When gaseous Mg(tBu)2 (name: bis(tert-butyl)magnesium) is calculated with G0W0@ωB97X-D3(BJ)//ωB97X-D3(BJ), the binding energy of occupied level 1 counted down from the HOMO, degenerate levels counted once is 7.6 eV.